LAK on r²SCAN geometries gives a Ga atom (bonded to 5 O; 3.26 Å from the defect) at an O vacancy holding one H (charge +1; as H on metal; the missing O was bonded to 3 In and 1 Zn; nearest metals In at 2.2 Å, In at 2.3 Å, Zn at 2.5 Å, In at 2.6 Å and Ga at 3.3 Å) in amorphous In-Ga-Zn-O (In:Ga:Zn = 4:1:1) (remark: such values missed their lab check; a learned potential made the glass; the sign means little, as η is near 1) a NQCC C_Q for Ga-71 of -16.1 MHz.

harmonic transition-state theory on rev-vdW-DF2 gives dissociation of adsorbed CH2CHCH2 into adsorbed CH2CHCH and adsorbed H on Si-terminated MnP-type RhSi(011) (axes b < a < c) precovered with 10.1 Si atoms/nm² (1.58 nm² of surface per periodic cell) (remark: this method missed its lab check on clean surfaces' barriers; the surface itself rearranges; the search may have missed a lower arrangement of the layer) a lg(k_rev/s⁻¹) at 300 °C, site-normalised, unit coverages of -4.9.

PBEsol ΔSCF on r²SCAN+rVV10 geometries predicts that a surface Al atom (bonded to 3 N; 2.0 Å below the adsorbate-free surface's top heavy atom) beside intact adsorbed acetylacetone (enol) on F/AlN(0001) at θ = 0.75 F per surface Al (1.00 nm⁻² coverage) (remark: its lab check passed, but had no case like this; the slab has an unscreened polarization field; the slab's own field lowers the top's lines by roughly 0.55 eV against the substrate's; its calibration, in a metal, may not carry over; a bond of the surface opens) has an Al 2p3/2 BE (vs. E_vac of the adsorbate-free surface, one-point calibration to experiment) of 80.55 eV.

r²SCAN+rVV10 gives an O atom (in a molecule with no bond to the surface; bonded to H and C; accepting an H bond from O, donating an H bond to O) of intact adsorbed BuOH on α-cristobalite SiO2(101) with 2.4 OSiMe3 and 2.4 OH per nm² (coverage 0.61 per nm²) (remark: one of several forms of this termination) a length of the O–H bond of 0.97 Å, a length of the O–C bond of 1.44 Å, an acceptor···H separation in the H bond accepted from O–H of 1.68 Å, a H···O distance of the donated hydrogen bond of 1.99 Å and a height above the topmost non-hydrogen atom of the adsorbate-free surface of -1.9 Å.